First-principles data

| Formula | Space group | System | Method | Result |
|---|---|---|---|---|
| CoPdHf3Si4 | Cm | - | DFT (LDA) | density of states within about 0.4 eV of the Fermi level 0.484 states/eV per atom |
| (11-20)-oriented EuPdP surface | P6_3/mmc | 6.2 Å film | DFT-PBEsol | work function 3.9 eV |
| La2Pd4InAl3 | C222 | neutral Al vacancy (5-fold site), 30-atom cell | DFT-HSE06 | density of states within about 0.4 eV of the Fermi level 0.505 states/eV per atom |
| HfTaGaC | P-3m1 | - | DFT-HSE06 | density of states within about 0.2 eV of the Fermi level 0.234 states/eV per atom |